First-principles data

According to MACE-MPA-0 (machine-learned potential), Mn4Pt3Ni (space group P4/mmm) has a minimum optical phonon frequency ω_min at the Γ point (imaginary modes negative) of 60.19 cm-1. According to DFT-HSE06, manganese(II) telluride (space group F-43m) (on the lattice of MgTe) has an average nearest-neighbor distance of 2.799 Å and a ⟨d⟩ from the Mn site to its 4 NNs of 2.799 Å.